Simulation summary

With r²SCAN, we obtain for TiTaCo2Ir2Zn2 (space group P-4m2) a Ti 3d contribution to N(EF) in states per eV per Ti atom of 0.42, a Ta 5d contribution to N(EF) in states per eV per Ta atom of 0.32, a Co 3d contribution to N(EF) in states per eV per Co atom of 0.26, an Ir 5d contribution to N(EF) in states per eV per Ir atom of 0.22 and a Zn 3d contribution to N(EF) in states per eV per Zn atom of 0.010.
With r²SCAN, we obtain for Ca3NiZn2 (space group Pnma) a Ca 3d contribution to N(EF) in states per eV per Ca atom of 0.55, a Ni 3d contribution to N(EF) in states per eV per Ni atom of 0.47 and a Zn 3d contribution to N(EF) in states per eV per Zn atom of 0.007.
With r²SCAN, we obtain for Ba3SrMg (space group Pm-3m) a Ba 5d contribution to N(EF) in states per eV per Ba atom of 1.00 and a Sr 4d contribution to N(EF) in states per eV per Sr atom of 0.71.
With r²SCAN, we obtain for CrFe (space group P4/nmm) a Cr 3d contribution to N(EF) in states per eV per Cr atom of 0.52 and a Fe 3d contribution to N(EF) in states per eV per Fe atom of 0.93.
Calculations on Zr4Mo2Ga3C3 (space group C2/c) with r²SCAN yield a Zr 4d contribution to N(EF) in states per eV per Zr atom of 0.44, a Mo 4d contribution to N(EF) in states per eV per Mo atom of 0.59, a Ga 4s contribution to N(EF) in states per eV per Ga atom of 0.014, a Ga 4p contribution to N(EF) in states per eV per Ga atom of 0.16 and a C 2p contribution to N(EF) in states per eV per C atom of 0.066.
With r²SCAN, we obtain for Hf4SnC2Sb (space group P-6m2) a Hf 5d contribution to N(EF) in states per eV per Hf atom of 0.54, a Sn 5s contribution to N(EF) in states per eV per Sn atom of 0.040, a Sn 5p contribution to N(EF) in states per eV per Sn atom of 0.29, a C 2p contribution to N(EF) in states per eV per C atom of 0.088, a Sb 5s contribution to N(EF) in states per eV per Sb atom of 0.029 and a Sb 5p contribution to N(EF) in states per eV per Sb atom of 0.72.
With r²SCAN, we obtain for LaNi2Al9 (space group I4_1/amd) a La 5d contribution to N(EF) in states per eV per La atom of 0.60, a La 4f contribution to N(EF) in states per eV per La atom of 0.21, a Ni 3d contribution to N(EF) in states per eV per Ni atom of 0.39 and an Al 3p contribution to N(EF) in states per eV per Al atom of 0.22.
Calculations on Nb4MoSi3 (space group I4/mcm) with r²SCAN yield a Nb 4d contribution to N(EF) in states per eV per Nb atom of 0.80, a Mo 4d contribution to N(EF) in states per eV per Mo atom of 0.89 and a Si 3p contribution to N(EF) in states per eV per Si atom of 0.15.